Calculations on Zr2N2Se (space group P-3m1) with HSE06+D3 (remark: without LO-TO splitting) yield a highest zone-center phonon frequency of 602 cm⁻¹. Experimentally, ZnSeO3 (β) has a density of 4.71 g/cm³. Calculations on zinc selenite (ZnSeO3) (space group R-3) with r²SCAN+rVV10 yield a density of 4.91 g/cm³ and a cohesive energy of 3.77 eV/atom. With DFT (r2SCAN), we obtain for caesium arsenate (Cs3AsO4) (space group I-42m) (remark: without LO-TO splitting) a highest zone-center phonon frequency of 782 cm⁻¹. With PET-MAD, harmonic (on a structure that the potential relaxed and DFT didn't), we obtain for ZrOsH2 (space group P4/mmm) (element: H) a lowest optical phonon at Γ (negative if imaginary) by a learned potential of 116 cm⁻¹, a highest phonon at Γ without the LO shift by a learned potential of 1102 cm⁻¹, a lowest phonon among the waves that double the cell (negative if imaginary) by a learned potential of 56 cm⁻¹, a most imaginary phonon (negative, or 0 if there is none) by a learned potential of 0 cm⁻¹, a top of the phonon spectrum by a learned potential of 1338 cm⁻¹ and a mean phonon frequency by a learned potential of 458 cm⁻¹. Calculations on double perovskite LiBa2ReO6 with r²SCAN+rVV10 yield a computed band gap of 2.29 eV. With DFT (r2SCAN), we obtain for LuMn2B6 (space group Immm) a formation energy of -0.55 eV per atom. With r²SCAN+D4, we obtain for hexagonal Ge2Sb2Te5 (space group P-3m1) a density-of-states mass of the electrons of 0.89 mₑ, an electrons' least distance to the next band, among the states near their edge of 0.00 eV, an electron mass in the lightest direction of 0.13 mₑ, an electron mass in the heaviest direction of 0.53 mₑ, an electrons' distance to the next band at their edge of 0.37 eV and a density-of-states mass of the holes of 0.14 mₑ. With DFT (r2SCAN), we obtain for Ba2AgH6 (space group Fm-3m) a density of 4.85 g/cm³, a cohesive energy of 2.61 eV/atom and a states at Fermi level of 0.382 per eV per atom. Experiment gives ZrCl3 (phase not stated) a density of 3.05 g/cm³. With r²SCAN+D4, we obtain for zirconium(III) chloride (ZrCl3) (space group P-1) a density of 3.23 g/cm³ and an energy above competing phases of 26 meV/atom. Calculations on K2ScReO6 (space group P4mm) with DFT (r2SCAN) yield a formation energy of -2.40 eV per atom. With r²SCAN+D4, we obtain for ThNF (space group R-3m) (remark: without LO-TO splitting) a highest zone-center phonon frequency of 562 cm⁻¹. Calculations on AgCrTiS4 (space group P2/m) with hybrid DFT (HSE06) yield a computed least direct gap of 0.65 eV. Calculations on CoCuBe2 (space group Fm-3m) with DFT (r2SCAN) yield a density of 6.45 g/cm³, a cohesive energy of 4.23 eV/atom and a states at Fermi level of 0.23 per eV per atom. With DFT (r2SCAN), we obtain for Y2MgZn2 (space group I4/mmm) (wavelength: 250, thickness: 10) a least plasma energy over polarisations of 3.11 eV, an energy of the lowest plasmon of 12.07 eV, a lightness L* of 84 and a width of the hyperbolic range of photon energy of 0.00 eV. Calculations on V2B2P (space group P-6m2) with DFT (r2SCAN) yield a formation energy of -0.86 eV per atom. With DFT (r2SCAN), we obtain for Bi2AsS2 (space group C2/m) a density-of-states mass of the electrons of 0.80 mₑ, an electron mass in the lightest direction of 0.10 mₑ, an electron mass in the heaviest direction of 0.94 mₑ, an electrons' distance to the next band at their edge of 0.62 eV, a density-of-states mass of the holes of 0.32 mₑ and a hole mass in the lightest direction of 0.20 mₑ. Calculations on Ag6O (space group P-3m1) with r²SCAN+rVV10, from the optical spectrum yield a plasma energy of the free electrons of 6.26 eV. Calculations on Hf8TiSi7O32 (space group I-42m) with r²SCAN+rVV10 yield a net magnetic moment of 0.00 μB per atom. Calculations on Mg5CuSn3 (space group P3m1) with DFT (r2SCAN) yield a width of the clear window above the lowest plasmon of 0.00 eV, a width of the hyperbolic range of photon energy of 0.00 eV, a chroma C* of 17, a lightness L* of 75, a redness a* of 1 and a yellowness b* of -17. With DFT (r2SCAN), we obtain for ThZrF8 (space group P-42m) a net magnetic moment of 0.00 μB per atom. With r²SCAN+D4, we obtain for BiZrCl6 (space group I4/m) a frequency of ²⁰⁹Bi's highest NQR line of 238.1 MHz. With hybrid DFT (HSE06), we obtain for TlPd2S3 (space group P-3m1) a computed band gap of 1.09 eV. With isotropic Eliashberg theory in r²SCAN, we obtain for Zr5Ge3 (space group P6_3/mcm) a superconducting temperature by isotropic Eliashberg theory in r2SCAN of 0.0 K. Calculations on CaAg2S2 (space group P-3m1) with DFT (r2SCAN) (remark: without LO-TO splitting) yield a highest zone-center phonon frequency of 260 cm⁻¹.